First-principles data

| Compound | Space group | Case | Method | Result |
|---|---|---|---|---|
| rhombohedral SrNi2As2O8 | #148 | Cl(O) defect (4-fold site), 1-in-32 replacement | r2SCAN | cell length a 4.938 Å; cell length c 23.39 Å; average distance from the dopant atom to the nearest neighboring atom 2.555 Å; volumetric strain based on volume per atom 5.225 % |
| PdSe2 | Pbca | Lu substituting for Pd, 1 in 8 | PBEsol | cell length a 6.217 Å; b 6.216 Å; cell length c 6.216 Å; ⟨d⟩ from the doped site to its 6 NNs 2.767 Å; volumetric strain based on volume per atom 3.793 % |
| PdTeO3 | P21/m | S substituting for O (3-fold site), 1 in 18 | r²SCAN+rVV10 | cell length a 3.910 Å; b 6.452 Å; cell length c 6.347 Å; ⟨d⟩ from the doped site to its 3 NNs 2.284 Å; volumetric strain based on volume per atom 3.350 % |
| CaPb2Br6 | - | Se(Br) defect (next to 3 Pb) in a sheet, 1-in-18 replacement | HSE06 | cell length a 4.402 Å; b 22.83 Å; out-of-plane distance between the outermost atoms 3.432 Å; ⟨d⟩ from the doped site to its 3 NNs 2.932 Å; relative variation of the area per atom -0.956 % |